DFT results

1. gas-phase dissociative ionization e⁻ + BMe2(dmae) → BMe(dmae) + CH3⁺ + 2 e⁻, dmae: 2-dimethylaminoethoxo: B2GP-PLYP-D3(BJ)//ωB97X-D3(BJ) (remark: not checked against measurements) thermodynamic energy threshold E_thr at 0 K 13.80 eV
2. bare Ge(100), with buckled dimers (p(2×2)), band of the skeletal bend at N bonded to two C and Ge (mixed with the Ge-N stretch of N bonded to two C and Ge; motion of the slab's own bonds; one mode per cell) at the reacting site after the step SiMe3(NMe2) → SiMe3* + NMe2*, 1.3 nm² cell: r2SCAN+rVV10 (remark: not checked against measurements; the product may have lower forms) infrared intensity per cell for polarization perpendicular to the surface 2.0 km/mol
3. diffusion of the Ti self-interstitial along the coincidence interface of C54 TiSi2(001) with Ru(0001), matched at 1:3 surface cells, rotated by 29.9°, Ru strained by 2% and 1.4%, with a the shortest axis and c the longest: DFT-r2SCAN (remark: this method missed its lab check; an idealized interface; metastable, as the host can rebuild around the defect; the defect's lowest form includes an antisite, and might come apart) ΔE_seg (reference: same defect in bulk TiSi₂, negative = segregation favored) -0.38 eV
4. monoclinic Al₇ScN₈ (Cm, no. 8), Pd-for-Al substitution (Pd_Al), an ordered alloy, on the 2a site with 4 N neighbours at a mean 1.91 Å: r2SCAN with HSE06 band edges (remark: less sure for a partly filled d or f shell; an unsure finite-size correction; the host's gap may be too narrow) (2-/3-) defect level above the top of the valence band 4.19 eV, (2-/3-) defect level below the bottom of the conduction band 1.16 eV
5. C on O's site with added H near the interface of amorphous Al2O3 on β-Ga2O3(-201), 0.8 Å into the β-Ga2O3 from interface 1: DFT-HSE06 (remark: one site in one model; this method missed its lab check) isotropic C-13 hyperfine coupling of the atom with the most spin at charge state 0 99.1 MHz
6. amorphous Ga-Zn-O with Ga:Zn = 2:1, O atom (neighbours Ga at 1.88 Å (which has 5 O), Zn at 1.98 Å (6 O), Ga at 1.99 Å (5 O), Zn at 2.13 Å (5 O)), defect-free, quenched sample 3, 1 eV broadening, energy scale calibrated to ZnO's measured peak: r2SCAN with a full core hole (remark: such values missed their lab check; a learned potential made the glass) oxygen K-edge photoabsorption onset (defined by σ reaching 0.25 Mb) 532.46 eV, O K-edge absorption centroid position in the 528–548 eV window 539.08 eV, position of the 1st of 3 absorption peaks at the O K edge 534.3 eV, energy of the 2nd of 3 peaks in the O K-edge XANES 541.8 eV, energy of the 3rd of 3 absorption maxima at the oxygen K edge 546.7 eV
7. baddeleyite-type HfO₂, Nb-Sc pair (Nb_Hf–Sc_Hf), in its lowest form at each charge: HSEsol (remark: not checked against measurements) (1+/0) defect level above the top of the valence band 0.32 eV, pressure coefficient of the (+1/0) transition level relative to the valence band maximum -1 meV/GPa, rate of change with pressure of EC − ET for the (+1/0) level 12 meV/GPa
8. Cr at the bcc Mo Σ5 (210)[001] symmetric tilt GB, one solute atom per 0.89 nm²: DFT-r2SCAN (remark: not checked against measurements; the fracture surfaces are metastable) surface segregation energy from a substitutional site in bulk Mo, solute at its most stable site on either fracture surface (negative if bound) -1.04 eV
9. Mg_2 cluster on Ru(0001) with a 1/4 ML (2×2) O overlayer in hcp hollow sites, lowest form found, unreacted with the surface: DFT-PBEsol (remark: the same calculation in r2SCAN+rVV10 missed its lab check; rests on an intact structure that is metastable against reacting with the surface) binding energy per atom relative to isolated adatoms (positive = bound) 0.02 eV, binding energy of one atom to the rest of the adsorbed cluster, relative to an isolated adatom (positive if bound) 0.04 eV, ΔE per atom relative to bulk metal -0.67 eV, mean adsorption energy per atom relative to free atoms (positive = exothermic) 2.38 eV
10. the gas-phase abstraction Mo((CH3)3CN)2Cl2 + SiH3 → Mo((CH3)3CN)2Cl + SiH3Cl: transition-state theory with Eckart tunneling on r2SCAN-D4//ωB97X-D3(BJ) (remark: not checked against measurements; overstated, as the saddle lies below the reactants) log10 k_HPL at 100 °C (k in cm³/molecule/s) -10.5, log10 k_HPL at 200 °C (k in cm³/molecule/s) -11.2, log10 k_HPL at 300 °C (k in cm³/molecule/s) -11.6, log10 k_HPL at 400 °C (k in cm³/molecule/s) -11.9
11. amorphous In-Zn-O with In:Zn = 1:2, In atom (bonded to 5 O; to 4 O without the defect; 3.22 Å from the defect) at an O vacancy (charge +2; the missing O was bonded to 1 In and 3 Zn; nearest metals Zn at 1.6 Å, Zn at 2.2 Å, Zn at 2.2 Å, In at 3.2 Å and In at 3.3 Å): HSE06 on r2SCAN geometries (remark: such values missed their lab check, which had only other elements; a learned potential made the glass; includes a lasting rearrangement of the glass) C_Q(¹¹⁵In) 199 MHz
12. H₃O⁺-mediated hydrolytic cleavage of the Si–Si bond in the silicon model cluster SiHF₂-SiH₃ in aqueous acid, 3 further explicit waters, etchant at 1 mol/L, associative path: PBE0-D3(BJ)/SMD//B3LYP-D4 (remark: this method missed its lab check; probably too high, as the hydronium must stay beside the bond) Gibbs free energy barrier at 25 °C (largest rise from the reactants or any preceding minimum) 147.0 kJ/mol, lg(k/s⁻¹) per bond from Eyring theory at 25 °C and c(etchant) = 1 mol/L -13.0
13. an extra Ir atom in amorphous sp²-bonded BN, charge +1, Fermi level at mid-gap, mean over cells' lowest sites: PBEsol on r2SCAN geometries (remark: not checked against measurements; the glass is a bond-switching model; the guest binds to a flaw of the glass in some cells; the glass settled further in some cells) dissolution energy relative to bulk Ir 2.91 eV, E_sol (ref. free Ir atom) -5.46 eV
14. hexagonal GaN, In-N pair (In_Ga–Nᵢ), net spin 1 μB at charge +2 and 2 μB at charge +1: DFT-r2SCAN (remark: the pair isn't bound at some charges; one charge would lose its carrier to a band; this method missed its lab check) (2+/1+) defect level above the top of the valence band -0.05 eV, (2+/1+) defect level below the bottom of the conduction band 2.42 eV
15. amorphous In-Ga-Zn oxide (In:Ga:Zn = 2:1:1), O atom (bonded to 1 In and 2 Ga at 1.88 to 2.21 Å), defect-free, quenched sample 8: HSE06 on r2SCAN geometries (remark: such values missed their lab check; a learned potential made the glass) C_Q (e²qQ/h) of ¹⁷O 5.61 MHz
16. hydroxylated α-Al₂O₃(0001) (15.3 bridging OH/nm²), band of the O-H stretch of hydrogen-bonded OH bonded to two Al (the lower in wavenumber of 2 such; one mode per cell) at the reacting site after the step O-H* + SiPh(OMe)3 → O-SiPh(OMe)2* + MeOH, 1.4 nm² cell: rev-vdW-DF2 (remark: the product may have lower forms) average length of the stretching bonds 0.981 Å
17. α-cristobalite SiO2(101) with 4.9 single silanols per nm², surface O atom (bonded to H and Si, and to Zn of the adsorbate; donating an H bond to O; level with the adsorbate-free surface's top heavy atom) beside the adsorbed product of the step O-ZnMe* + O3 → O-Zn(OOOMe)* (earlier: ZnMe2 binds at O-H and loses Me as CH4), coverage 0.61 per nm²: r2SCAN ΔSCF on r2SCAN+rVV10 geometries (remark: its lab check passed, but had no case like this; the product may have lower forms) EB(O 1s) (adsorbate-free surface E_vac = 0, calibrated to one experimental line) 539.40 eV, O 1s BE shift from the substrate signal 1.43 eV, O 1s BE shift from the substrate line (initial-state part only) 1.21 eV, final-state (screening) contribution to the O 1s binding energy shift from the substrate line 0.22 eV
18. a single W adatom at a close-packed step of Pd(100): r2SCAN+rVV10 (remark: this method missed its lab check on metal adatoms; the adatom is metastable, as it's lower once it enters or rearranges the surface; the slab's magnetism may be an artefact) adsorption energy at the step foot, relative to the free atom (negative = bound) -7.024 eV
19. the reaction Co(EtCp)2* → Co(cyclo[C(CHCH3)CHCHCHCH])(EtCp)* + H* on Co/Si-terminated CoSi2(110): rev-vdW-DF2 (remark: this method puts whole depositions too far uphill) ΔE_rxn (species adsorbed separately) 0.11 eV
20. fragmentation of surface-bound Al(CH₃)₃ into Al(CH₃)₂ and CH₃ adsorbates on Al-terminated Al₃Ta(110) after preadsorption of 7.2 × 10¹⁴ Br atoms/cm², 1.4 nm² cell: rev-vdW-DF2 (remark: the layer has a lower arrangement that the search missed; the surface itself rearranges; counts from the reactant's rearranged layer; may include a further rebuilding of the surface) Al-C bond length in the transition state (breaking bond) 2.81 Å, magnitude of the TS imaginary frequency with the slab atoms held fixed 70 1/cm, Q_ads^TS (Bader, net) 0.08 e, ΔZPE‡ (forward) 0.02 eV
21. amorphous In-Ga-O with In:Ga = 1:2, O atom (bonded to 3 In and 1 Ga; 3.81 Å from the defect) at interstitial H (charge +1; as a hydroxyl; nearest metals Ga at 2.3 Å, In at 2.4 Å, In at 2.6 Å, Ga at 2.7 Å and In at 2.9 Å): HSE06 on r2SCAN geometries (remark: such values missed their lab check; a learned potential made the glass) C_Q (e²qQ/h) of ¹⁷O 1.36 MHz
22. reaction of gaseous Ru(CH₂CHCH₂)₂(cod) with SiH₂Cl₂ to give Ru(CH₂CHCH₂)(cod)Cl and SiH₂ClCH₂CHCH₂, cod: 1,5-cyclooctadiene: r2SCAN-D4//ωB97X-D3(BJ) (remark: not checked against measurements; part of the path wasn't followed, so the barrier may be higher) enthalpic barrier at 298 K from infinitely separated reactants along the singlet reaction path 129.5 kJ/mol
23. amorphous Ga₂O₃, Ga atom (bonded to 6 O; 4.00 Å from the defect) at an O vacancy holding one H (charge -1; as H on metal; the missing O was bonded to 3 Ga; nearest metals Ga at 1.7 Å, Ga at 1.7 Å, Ga at 2.0 Å, Ga at 3.3 Å and Ga at 3.3 Å): HSE06 on r2SCAN geometries (remark: such values missed their lab check; a learned potential made the glass; metals trap two of the electrons) C_Q(⁷¹Ga) 20.4 MHz
24. cubic GaAs, Si-vacancy pair (Si_Ga–V_As), charge 0, Cs symmetry, local vibrational mode: the 2nd highest of 3: DFT-r2SCAN fractional contribution of the defect's silicon atom to the kinetic energy of the mode 0.68, modal KE fraction (As neighbour, 2.47 Å from defect Si) 0.10, KE(As)/KE(mode) for As at 2.44 Å from defect Si (higher ratio of 2 such atoms) 0.09, fraction of the mode's kinetic energy on an As atom 2.44 Å from the defect's Si (smaller fraction of 2 such atoms) 0.09, tilt of the defect Si atom's oscillation direction away from ⟨100⟩ 18 deg
25. gas-phase ion-pair formation e⁻ + MnCp(CO)(N2) → MnCp(CO)⁻ + N2⁺ + e⁻: PBE0-D3(BJ)//ωB97X-D3(BJ) (remark: not checked against measurements; a ground state's spin is unsure) thermodynamic energy threshold E_thr at 0 K 15.36 eV
26. amorphous Ga-Zn oxide (Ga:Zn = 1:2), Ga atom (bonded to 4 O; 3.55 Å from the defect) at an O vacancy holding two H (charge +2; as one H on metal and a hydroxyl; the missing O was bonded to 1 Ga and 3 Zn; nearest metals Zn at 1.7 Å, Zn at 2.0 Å, Zn at 2.9 Å, Ga at 3.0 Å and Zn at 3.1 Å): DFT-r2SCAN (remark: not checked against measurements; a learned potential made the glass; includes a lasting rearrangement of the glass; without the cell's charged background, about 0.2 eV higher per unit of positive charge; with the core hole its sign may differ) initial-state gallium 1s core-electron binding energy minus its mean value in the film without defects 0.09 eV, Ga 1s binding energy shift without final-state effects, relative to the same atom in the absence of the defect 0.02 eV
27. otherwise hydrogen-covered silicon (110) face, band of the bend of SiH bonded to Ge and two Si (2 modes per cell) beside the reacting site before the step GeH4(g) → GeH3* + H* (at two bonded surface atoms (bare Ge and bare Ge)), 1.3 nm² cell: rev-vdW-DF2 (remark: not checked against measurements) infrared intensity per cell for polarization perpendicular to the surface 1.3 km/mol
28. a shorted capacitor of wurtzite Al0.67Sc0.33N (0001) between Pt(111) electrodes, 8 cation planes thick, ordered alloy with zigzag chains of the rarer cation, fcc Pt strained to fit the film, abrupt single-domain model, with Ti in place of the metal of the electrode's first plane at its top interface, at the bottom electrode: RPBE on r2SCAN+rVV10 geometries (remark: the same calculation in r2SCAN+rVV10 missed its lab check; an electrode reconstructed; includes any change in the interface's bonding) switching-induced shift of the electron injection barrier (P away from minus toward the electrode) -0.55 eV
29. ZnTe (F-43m) with Sb on 3.12% of the Te sites (5.6×10²⁰ cm⁻³), periodic array of neutral dopants, at the undoped r2SCAN+rVV10 lattice: DFT-r2SCAN (remark: not checked against measurements) average relative lattice constant change expected on relaxing the supercell -0.033 %, relative change in lattice parameter per unit dopant concentration -0.60 Å^3, calculated band gap change due to dopant-induced lattice strain alone 0.005 eV
30. cubic GaSb (F-43m, no. 216), Ga PKA, bonded to 4 Sb, 144-atom cell at 0 K, kicked along [-1 1 0.2], 43° from pointing at a bonded neighbour, on a line that passes 0.6 Å from the Ga atom 4.3 Å ahead: r2SCAN molecular dynamics peak kinetic energy of the most energetic secondary recoil for a primary recoil of 6.91 eV 1.1 eV, peak kinetic energy of the most energetic secondary recoil for a primary recoil of 7.57 eV 1.0 eV, peak kinetic energy of the most energetic secondary recoil for a primary recoil of 8.29 eV 1.1 eV
31. GaSb (F-43m) with N on 3.12% of the Sb sites (5.5×10²⁰ cm⁻³), periodic array of neutral dopants, at the undoped r2SCAN+rVV10 lattice, no spin-orbit coupling: LAK on r2SCAN geometries (remark: not checked against measurements; the doped cell is a semimetal) energy of the L-point electron valley measured from the conduction-band edge, without doping 0.126 eV, conduction valley offset ΔEΔ from the band edge at k/kX = 0.81 in the undoped crystal 0.455 eV
32. Si–Ge bond cleavage in SiH(OH)₂-GeH₃ (a cluster model of SiGe) by aqueous F⁻ in the presence of NH₄⁺, 3 further explicit waters, etchant at 1 mol/L, its parts already together, associative path: ωB97M-V/SMD//B3LYP-D4 (remark: this method missed its lab check) ΔG(separated reactants → reactant complex) at 25 °C 12.0 kJ/mol, Gibbs energy of activation Δ‡G for TS1 measured from the isolated reactants (formation of the Si-F bond, 25 °C) 31.4 kJ/mol, G_rel of the 1st intermediate (adduct, T = 25 °C, referenced to separated reactants) 24.3 kJ/mol, Gibbs energy at 25 °C of the second transition state, where the silicon–germanium bond breaks, referenced to infinitely separated reactants 28.8 kJ/mol, Gibbs free energy of the second intermediate (bond cleaved, new group on the central atom) relative to the separated reactants at 25 °C 5.1 kJ/mol, Gibbs free energy change at 25 °C from the isolated reactants to the third transition state (transfer of hydrogen) 15.9 kJ/mol